DFT results

[DFT (PBEsol)] La3RhAu (Cmcm), (1 1 0) surface plane, 11.7 Å thick film: density of states within about 0.2 eV of the Fermi level = 1.113 states/eV per atom
[r2SCAN meta-GGA] La3Ag4Sn2Ge2 (C2/m), (110) surface, 19.4 Å film: density of states within about 0.2 eV of the Fermi level = 0.421 states/eV per atom
[r2SCAN meta-GGA] Zr6N2O (Pnnm), (0 0 1) surface plane, 14.6 Å thick film: density of states within about 0.2 eV of the Fermi level = 0.590 states/eV per atom
[r2SCAN meta-GGA] Ti5IrGa2 (I4/mmm), (100) surface, 6.8 Å film: density of states within about 0.2 eV of the Fermi level = 1.269 states/eV per atom